Simulation summary

## CuZn$_2$GaTe$_4$ (space group #121)
DD-r2SCANH with spin-orbit coupling results
calculated band gap: 1.6 eV

## Mg$_3$CdS$_4$ (space group #31)
hybrid DFT (HSE06) results
calculated band gap: 3.9 eV

## Pu$_6$In$_2$C (space group #225)
DFT (r2SCAN) results
calculated band gap: 0.0 eV

## La$_5$Pt$_2$O$_{12}$ (space group #12)
hybrid DFT (HSE06) results
calculated band gap: 0.5 eV